Computed values

PbMg2SnO6 (space group R3, #146) | HSE06 hybrid DFT | computed band gap 3.2 eV
KTl3F4 (space group P4/nmm, #129), (111)-oriented surface | r2SCAN+rVV10 | surface energy 0.3 J/m2
Ag3NbS4 (space group P-43m, #215) | r2SCAN meta-GGA | energy of formation -0.6 eV/atom
AlHfTaO6 (space group Pbcn, #60) | r2SCAN meta-GGA | net moment 0.0 μB/atom
Ti6N5 (space group C2/m, #12) | r2SCAN meta-GGA | density 5.23 g/cm³ | energy above competing phases -31 meV/atom | cohesive energy 6.59 eV/atom | states at Fermi level 0.45 per eV per atom
TlGaO2(OH)2 (space group Pmn21, #31) | HSE06+D3 | computed least direct gap 2.45 eV | computed band gap with spin-orbit coupling 2.44 eV | density 7.61 g/cm³ | energy above competing phases 58 meV/atom
NiRh2Bi6 (space group Pnnm, #58), (110)-oriented surface, spin polarisation off | r2SCAN meta-GGA | work function 4.1 eV
SrNb3Br9 (space group P-1, #2) | r2SCAN meta-GGA | density 4.45 g/cm³ | energy above competing phases 30 meV/atom | cohesive energy 3.91 eV/atom
TaW2Pt2 (space group P4/mmm, #123), (110)-oriented surface | r2SCAN meta-GGA | surface energy 2.3 J/m2
InAl2SbAs2 (space group Cmc21, #36) | r2SCAN+rVV10 | shear modulus 34 GPa | Young's modulus 87 GPa
Mg2ScSbN4 (space group C2/c, #15) | r2SCAN+rVV10 | density 5.22 g/cm³ | energy above competing phases 28 meV/atom | cohesive energy 4.72 eV/atom
MnFeSnSb2(PO4)6 (space group R3, #146) | r2SCAN+U | volume 13 Å³/atom
Pb2Ti4O9F2 (space group C2/m, #12) | r2SCAN meta-GGA | volume 12 Å³/atom
Ti8GeSi7 (space group P-1, #2), (1-11)-oriented surface | r2SCAN meta-GGA | adsorption energy of F by r2SCAN -1.44 eV
MgNbIrZn (space group F-43m, #216), (110)-oriented surface | r2SCAN meta-GGA | surface energy 2.0 J/m2
Li3Ti3V5Co8Si8 (space group R3m) | r2SCAN meta-GGA | density 5.54 g/cm³ | energy above competing phases 29 meV/atom | cohesive energy 4.90 eV/atom
Ra2InSb2F (space group P42/mcm, #132), (100)-oriented surface | r2SCAN+rVV10 | ionization energy 3.6 eV
Zn12Sn5Si7N24 (space group P1), (101) surface | r2SCAN+rVV10 | surface energy 2.1 J/m2
KGaTiO4 (space group I-4, #82), (301)-oriented surface | r2SCAN meta-GGA | surface energy 0.8 J/m2
NaZr3O2N2 (space group P63/mmc) | r2SCAN meta-GGA | net moment 0.0 μB/atom
Ba2AgInTe3 (space group Cmce) | HSE06 hybrid DFT | computed least direct gap 0.94 eV | computed band gap with spin-orbit coupling 0.67 eV
La4Pd3Cu (space group Pmm2, #25) | r2SCAN meta-GGA | density 7.62 g/cm³ | energy above competing phases 8 meV/atom | cohesive energy 4.66 eV/atom | states at Fermi level 0.86 per eV per atom
NaLiGe2N2 (space group P63/mmc) | r2SCAN+rVV10 | density 4.32 g/cm³ | energy above competing phases 129 meV/atom | cohesive energy 3.72 eV/atom
CaSm2Gd5N8 (space group I4/mmm, #139), neutral N monovacancy | r2SCAN meta-GGA (remark: 4f moments left out) | change of the net moment by a vacancy 2.98 μB